Calculated properties

1. half-Heusler HfCoSb (space group F-43m), O substitutional on Sb: r2SCAN with HSE06 band edges (remark: further charges may be stable) ε(0/-1) − E$_{v}$ 0.68 eV, E$_{c}$ − ε(0/-1) 0.80 eV, ε(-1/-2) − E$_{v}$ 0.99 eV, E$_{c}$ − ε(-1/-2) 0.48 eV, ε(-2/-3) − E$_{v}$ 1.20 eV, E$_{c}$ − ε(-2/-3) 0.28 eV
2. ZnTe, V$_{Zn}$-mediated Ga$_{Zn}$ diffusion, zinc-blende, q=-1: CCSD(T) embedded in RPA+ (remark: this method missed its lab check) barrier to long-range migration in 3D 1.67 eV
3. MnMo2F12 (space group P-1), (001) surface, ending in F over F and F, from the bulk band edges: HSE06 CBM depth below vacuum 5.8 eV
4. Sr$_{3}$Al$_{2}$P$_{4}$ (space group C2/c), P self-interstitial, under the most favorable growth conditions for the defect: r2SCAN with HSE06 band edges formation energy at the VBM for charge state +1 0.93 eV, formation energy at the VBM for charge state 0 1.45 eV, formation energy at the VBM for charge state -1 2.40 eV